First-principles data

1. C on Si's site near the interface of SiO2 on Si0.75Ge0.25(001) strained to Si, 1.1 Å into the amorphous SiO2 from interface 1, at a site bonded to 4 O: HISS (remark: one site in one model; shallow levels aren't counted) equilibrium defect charge state across the full band gap of Si$_{0.75}$Ge$_{0.25}$ 0.00 e
2. B on Si's site near the interface of pseudomorphic Si0.75Ge0.25 on Si(001), 3.4 Å into the Si from interface 1: HSE06 (remark: one site in one model; shallow levels aren't counted) equilibrium defect charge state across the full band gap of Si$_{0.75}$Ge$_{0.25}$ -1 e
3. O vacancy with added S near the interface of HfO2/SiO2 on Si0.75Ge0.25(001) strained to Si, 0.1 Å into the amorphous SiO2 from interface 1, the upper (001) face of Si0.75Ge0.25 against SiO2: HSE06 (remark: one site in one model; shallow levels aren't counted) equilibrium defect charge state across the full band gap of Si$_{0.75}$Ge$_{0.25}$ 0.00 e